Calculated properties

NbZn2Ga [P4/mmm], -2.25% strain applied along the [100] axis; LDA; DOS near EF (about ±0.2 eV) 0.217 states/eV per atom; mean carrier speed at the Fermi energy 7.316 10⁵ m/s
K2CdSnS4 [C2]; DD-RSH-CAM; computed minimum direct energy gap 3.814 eV
Sc2InAlN4 [P2/m]; PBEsol; bulk modulus B 212 GPa
BaSrPt2O6 [Amm2]; LDA; electron band mass 1.47 m_0
InAlS3 [C2/m]; MACE-MPA-0+D3(BJ) (machine-learned potential); G_Hill 18.77 GPa; VRH-averaged elastic modulus E 48.23 GPa; VRH Poisson's ratio 0.284
CdZn3Si2O8 [R-3m]; PBEsol; electron band mass 0.29 m_0
CaAg2Se4 [I41/a]; r2SCAN+D3(BJ); DOS near EF (about ±0.4 eV) 0.286 states/eV per atom
delafossite AgAlO2 [R-3m], +2.4% biaxial strain in the (10-10) plane; r2SCAN+D4; static εr 10.4